Computed values

BaCaRe2O6 (space group Pmc21) by HSE06 → calculated E<sub>g</sub>^dir 2.72 eV, theoretical density 8.56 g/cm3, energy above the convex hull of competing phases 60 meV atom⁻¹
YBa<sub>3</sub>N<sub>3</sub> (space group P6<sub>3</sub>/mmc) by r2SCAN (remark: the magnetic order is undecided) → largest atomic magnetic moment 0.21 Bohr magnetons, saturation magnetization 0.00 T, absolute value of the spin polarization at E<sub>F</sub> 0.00 %, E(lowest non-FM order) − E(FM) -6 meV per magnetic atom
Zr<sub>2</sub>CuN<sub>3</sub> (space group R3m) by HSE06 → calculated E<sub>g</sub>^dir 2.70 eV
Al2TiS4 (space group P4122), no spin by r²SCAN+rVV10 → mean atomic volume 18 Å3/atom
InMnPt<sub>2</sub> (space group I4/mmm) by r2SCAN → net spin moment 1.1 μB per atom
Mo<sub>4</sub>YN<sub>5</sub> (space group Pmma) by r2SCAN → theoretical density 7.44 g/cm3, energy above the convex hull of competing phases -3 meV atom⁻¹, cohesive energy per atom 5.91 eV per atom, D(E<sub>F</sub>) 0.21 per eV per atom
Mn3Co4Ge6 (space group Cmm2) by r2SCAN → net spin moment 0.8 μB per atom
PtZnAg<sub>2</sub>S<sub>4</sub> (space group P1) by r²SCAN+rVV10 → formation energy per atom -0.4 eV per atom
V<sub>4</sub>Al<sub>8</sub>BaO<sub>17</sub> (space group P6<sub>3</sub>/mmc) by r²SCAN+U → theoretical density 4.29 g/cm3, energy above the convex hull of competing phases 73 meV atom⁻¹
Zr<sub>3</sub>Fe<sub>3</sub>Mn<sub>2</sub>Y<sub>4</sub>Sr<sub>4</sub>O<sub>24</sub> (space group Cc) by HSE06 → calculated E<sub>g</sub>^dir 2.49 eV, theoretical density 5.61 g/cm3, energy above the convex hull of competing phases 61 meV atom⁻¹
AlScSiO<sub>5</sub> (space group C2/c) by r2SCAN → mean atomic volume 11 Å3/atom
Li2NiN (space group P-3m1) by r2SCAN → bulk modulus K 82 GPa
BiAlV<sub>3</sub> (space group I4/mmm) by r²SCAN+rVV10 → net spin moment 0.0 μB per atom
VZrSbO<sub>7</sub> (space group Cmce) by r²SCAN+rVV10 → mean atomic volume 14 Å3/atom
CrTiAs (space group P-62m) by r2SCAN → formation energy per atom -0.6 eV per atom
SnZnCdSb<sub>2</sub>Te (space group P3m1) by r²SCAN+rVV10 → formation energy per atom -0.1 eV per atom